Compound, Space group, Theory, Remark, Formation enthalpy [eV/atom]
CoAsO4, Imma, HSE06, -, -1.21
Cs4HF2Br, #47, LDA, -, -2.10
Co3Si, #59, r2SCAN+rVV10, -, -0.19
CoPd2, #71, PET-OMat-S (machine-learned potential), -, 0.03
AgBiOSe, P4/nmm, N12, doubtful: it includes the strain energy of another functional's geometry, -0.65
Zr2Ni2In, #65, LDA, doubtful: it includes the strain energy of another functional's geometry, -0.52
Hf5Ti3Mo6, #6, HSE06, doubtful: it includes the strain energy of another functional's geometry, 0.12
Ti3Rh2Pd, #123, r2SCAN+rVV10, -, -0.70